Calculated properties

Compound & Symmetry & System & Functional & Remark & Result \\
\hline
monoclinic hafnia & - & complex of a substitutional Ti impurity at the Hf site and a F interstitial (Ti_{Hf}–F_{i}), in its lowest form at each charge & DFT-HSE06 & the supercell may bias an open shell's anisotropy; not checked against measurements & transition level above the valence band top at a hydrostatic volume change of -1.5% (-1/-2) 4.012 eV; transition level above the valence band top at a hydrostatic volume change of +1.5% (-1/-2) 3.868 eV; transition level above the valence band top at -2% biaxial strain in the (001) plane (-1/-2) 4.144 eV; transition level above the valence band top at -1% strain under uniaxial stress along [100] (-1/-2) 3.996 eV; transition level above the valence band top at +1% strain under uniaxial stress along [100] (-1/-2) 3.862 eV \\
a-InGaZnO4 (cooling rate 270 K/ps) & - & Zn atom (bonded to 4 O; 3.63 Å from the defect) at an O vacancy holding one H (charge -1; as H on metal; the missing O was bonded to 1 In, 1 Ga and 2 Zn; nearest metals Ga at 1.9 Å, In at 2.2 Å, Zn at 2.2 Å, Zn at 2.7 Å and Zn at 3.6 Å) & DFT-r2SCAN & not checked against measurements; a learned potential made the glass; it may ionize in a larger cell; metals trap two of the electrons, and in HSE06 such forms are almost never as stable as charge +1; without the cell's charged background, about 0.2 eV higher per unit of positive charge; with the core hole its sign may differ & initial-state Zn 1s binding-energy shift (relative to its element's mean in the defect-free film) -0.63 eV; initial-state Zn 1s binding-energy shift (relative to the same atom without the defect) -0.30 eV \\
α-germanium telluride & - & substitutional Na impurity at the Ge site (Na_{Ge}), with the pure elements as reservoirs & DFT-HSE06 & not checked against measurements & formation energy with Fermi level in mid gap -1.81 eV; most stable charge with Fermi level in mid gap -1 e; formation energy with Fermi level at valence band top (charge -1) -1.45 eV \\
amorphous oxide of In and Ga in the atomic ratio 1:1 & - & O atom (neighbours Ga at 1.88 Å (which has 4 O), Ga at 1.89 Å (4 O), In at 2.08 Å (5 O); 2.37 Å from the defect) at interstitial H (charge -1; as H on metal; nearest metals Ga at 1.7 Å, Ga at 2.2 Å, In at 2.3 Å, In at 2.9 Å and Ga at 3.1 Å) & HSE06 on r2SCAN geometries & such values missed their lab check; a learned potential made the glass; usually not the lowest form at this charge; includes a lasting rearrangement of the glass & quadrupole coupling C_Q of ¹⁷O 4.98 MHz; field-gradient asymmetry η 0.59 \\
c-Ge (Fd-3m) at a substitutional Te doping level of 3.4×10²⁰ cm⁻³ (atomic fraction 0.781%) & - & periodic array of neutral dopants, at the undoped r2SCAN lattice, no spin-orbit coupling, conduction band edge taken at L & LAK on r2SCAN geometries & not checked against measurements; its carriers are neither clearly free nor bound & shift of the valence band edge on doping (aligned at the host's cores) -0.046 eV; spectral weight kept by the valence band edge 99 %; share of the valence band edge on Te 1.0 %; shift of the conduction band edge on doping (aligned at the host's cores) -0.077 eV; spectral weight kept by the conduction band edge 91 %; share of the conduction band edge on Te 2.3 % \\
aqueous cleavage of the In-N bond of In(OH)2(H2O)-NHIn(OH)2(H2O) (a cluster model of InN) by H2O2 (keeping its O-O bond) & - & 3 further explicit waters, etchant at 1 mol/L, a path on which the metal first binds the new group & ωB97M-V/SMD//B3LYP-D4 & this method missed its lab check; includes the metal's uptake of water; the metal may hold too few waters; forms with a further bridge, which can be much lower, were left out & electronic energy of the reactant complex relative to the separated reactants -109.8 kJ/mol; electronic energy of the first transition state relative to the separated reactants (In-O forms and H transfer) -68.9 kJ/mol; electronic energy of the intermediate relative to the separated reactants (with the bond whole and a new group other than water on the metal) -100.8 kJ/mol; electronic energy of the second transition state relative to the separated reactants (In-N breaks) -41.1 kJ/mol; electronic energy of the product complex relative to the separated reactants -91.5 kJ/mol \\
theta-aluminum oxide & - & aluminum–oxygen divacancy (Vac_{Al}–Vac_{O}), charge -2, spin 1/2, on the Al site with 4 O at a mean 1.77 Å and the O site with 3 Al at a mean 1.83 Å, about Cs symmetry, nucleus: Al with 6 O at 1.84 to 1.96 Å, part of the defect, 4.75 Å from the atom with the most spin & r2SCAN on HSE06 geometries & the isotropic part lacks core polarization & isotropic ²⁷Al hyperfine coupling a -0.45 MHz; axial ²⁷Al hyperfine coupling b (A∥ = a + 2b) 0.29 MHz \\
beta-molybdenum disilicide & P6_222 & F interstitial (F_{i}), in the growth that favours it most, with chemical potentials relative to the elements of -4.11 eV for F & r2SCAN with HSE06 band edges & an unsure finite-size correction; a lower state may be missing; not checked against measurements & formation energy with Fermi level at valence band top (charge +1) 6.17 eV; formation energy with Fermi level at valence band top (charge 0) 6.39 eV; formation energy with Fermi level at valence band top (charge -1) 6.59 eV; formation energy with Fermi level in mid gap 6.32 eV \\
the reaction POF3* → PF3* + O* on Ir(111) & - & - & harmonic transition-state theory on RPBE//rev-vdW-DF2 & the reactant is unbound in this method, so this means little & log10 of the forward rate constant in s⁻¹ (200 °C) 12.8; log10 of the forward rate constant in s⁻¹ (300 °C) 12.8; log10 of the forward rate constant in s⁻¹ (400 °C) 12.9 \\
amorphous oxide of In and Zn in the atomic ratio 1:1 & - & Zn atom (bonded to 4 O; 3.36 Å from the defect) at an O vacancy (charge 0; the missing O was bonded to 1 In and 3 Zn; nearest metals Zn at 1.5 Å, Zn at 1.7 Å, Zn at 1.7 Å, Zn at 2.7 Å and In at 3.0 Å) & DFT-r2SCAN & such values missed their lab check; a learned potential made the glass; it may ionize in a larger cell; includes a lasting rearrangement of the glass; the sign means little, as η is near 1 & quadrupole coupling C_Q of ⁶⁷Zn -17.5 MHz; field-gradient asymmetry η 0.97 \\
Cl loss from Se(SiH3)Cl⁺ to give Se(SiH3)⁺ in the gas phase & - & - & ωB97M-V//ωB97X-D3(BJ) & not checked against measurements & dissociation energy at 0 K 2.69 eV \\
gas-phase reaction MoCl(OH)4 → MoCl(OH)3 + OH & - & - & a collision-limit estimate on ωB97M-V//PBE0-D3(BJ) & not checked against measurements & log10 of an upper bound on the high-pressure rate constant in s⁻¹ (200 °C) -14.9; log10 of an upper bound on the high-pressure rate constant in s⁻¹ (300 °C) -9.2; log10 of an upper bound on the high-pressure rate constant in s⁻¹ (400 °C) -5.2 \\
elementary step CHNC* + O* → CNC* + OH* on Co(0001) & - & - & rev-vdW-DF2 & this method missed its lab check & activation barrier from the separately adsorbed reactants 1.25 eV \\
amorphous SiO2 with 4.1 OH per nm² & - & reaction O-H* + RuCp2 → O-Ru(C5H5)* + CpH (RuCp2 = bis(cyclopentadienyl)ruthenium) at a full inhibitor layer of (dimethylamino)trimethylsilane (bound by SiMe3(NMe2) + H* → SiC3H9* + C2H7N; 2.8 per nm²), 1.45 nm² cell & r2SCAN+rVV10 & one patch of a glass that a learned potential made; the slab has a lower form & reacting H-C distance at the transition state 1.31 Å; reacting Ru-O distance at the transition state 2.10 Å; reacting O-H distance at the transition state 1.30 Å; reacting Ru-C distance at the transition state (shortest of 5) 2.28 Å; reacting Ru-C distance at the transition state (longest of 5) 3.13 Å \\
2×1-reconstructed (100) face of silicon with each row consisting of identically oriented OH–Si–Si–H dimers & - & band of the O-H stretch of OH bonded to Si (3 modes per cell) at the reacting site before the step O-H* + HfCl4 → O-HfCl3* + HCl, 1.2 nm² cell & DFT-PBEsol & not checked against measurements; rough, from few k-points & infrared intensity (per cell, summed over both in-plane directions) 200 km/mol \\
gas-phase reaction W(NtBu)2(NEtMe)2 → W(NtBu)2(NEtMe) + NEtMe & - & - & ωB97M-V//PBE0-D3(BJ) & not checked against measurements & bond dissociation enthalpy at 298 K 344.5 kJ/mol; Gibbs energy of reaction at 298 K and 1 bar 282 kJ/mol; Gibbs energy of reaction at 500 K and 1 bar 238 kJ/mol; Gibbs energy of reaction at 700 K and 1 bar 193 kJ/mol \\
the aqueous cleavage of the Si-O bond of Si(OH)F2-OSiH3 (a cluster model of SiO2) by HF2⁻ & - & no further explicit waters, etchant at 1 mol/L, associative path & ωB97M-V/SMD//B3LYP-D4 & this method missed its lab check; the change with temperature is unreliable; with so few waters the separated reactants lie too high, so the etchant seems too reactive & Gibbs energy barrier at 80 °C (largest rise from the reactants or any minimum reached first) 47.6 kJ/mol; log10 of the Eyring rate per bond in s⁻¹ (80 °C, 1 mol/L of etchant) 5.8 \\
4H-silicon carbide & - & complex of a substitutional Ga impurity at the Si site and a native C interstitial (Ga_{Si}–C_{i}), 4H polytype, charge -1, Cs symmetry, local vibrational mode: the 2nd highest of 2, in a phonon gap & PBEsol at r2SCAN's lattice & its lab check passed, but had no case like this & harmonic wavenumber 639 cm-1 \\
Zn-doped antipolar orthorhombic Pbca Hf0.5Zr0.5O2 with 3.12% Zn on the cation sites and 1.56% charge-compensating O vacancies on the O sites & - & stress-free, one quasi-random Zr16Hf15ZnO63 cell & r2SCAN+rVV10 & - & effective coordination number of O 3.4; mean bond length of O 2.136 Å \\
one cesium atom on a suspended hexagonal BN single layer with a four-atom nanopore centred on a missing N site, its three neighbours also missing & - & where it lands & r2SCAN+rVV10 & - & Bader charge of Cs 0.89 e; Hirshfeld moment of Cs 0.01 μB; net spin moment 1 μB; shortest Cs-N distance 3.12 Å; shortest Cs-B distance 3.32 Å \\
BHCl adsorbed on W(110) & - & - & r2SCAN+rVV10//rev-vdW-DF2 & the same calculation in rev-vdW-DF2 missed its lab check & formation energy (against BH3(g), HCl(g) and H2(g)) -3.42 eV \\
PF3 on the (111) surface of rhodium precovered with 6.0 nitrogen atoms per nm² & - & 1.01 nm² cell & rev-vdW-DF2 & this method missed its lab check on clean surfaces; the layer rearranges into a lower form than its reference & adsorption energy (negative if bound) -1.71 eV; change in adsorption energy from the clean surface (positive if weaker) 0.11 eV \\
GeF2(NH2)⁺ + F + 2e⁻ channel in electron ionization of gaseous GeF3(NH2) & - & - & CCSD(T)//ωB97X-D3(BJ) & not checked against measurements & thermochemical threshold energy at 0 K 13.92 eV \\
Pca2₁ HfO2 with 12.5% Gd on cation sites, compensated by vacancies on 3.12% of O sites & - & (001) film at 0% biaxial strain, one quasi-random Hf28Gd4O62 cell, single domain, axis 1 the long one and 3 along the polarization as counted from fluorite & DFT-PBEsol & not checked against measurements & elastic constant C44 75 GPa; elastic constant C55 57 GPa; elastic constant C66 100 GPa \\